Calculations on the point defect Co_{Ge} in diamond-cubic Ge (Fd-3m, cubic) (at the measured lattice, charge 0, spin 1/2, about C3v symmetry, nucleus: Ge with 4 Ge at 2.44 to 2.45 Å, 4.01 Å from the atom with the most spin, mean of 3 alike) with DD-PBE0 on HSE06 geometries (remark: may be spin-contaminated; the isotropic part lacks core polarization) yield an isotropic ⁷³Ge hyperfine coupling a of -17.2 MHz and an axial ⁷³Ge hyperfine coupling b (A∥ = a + 2b) of -0.97 MHz.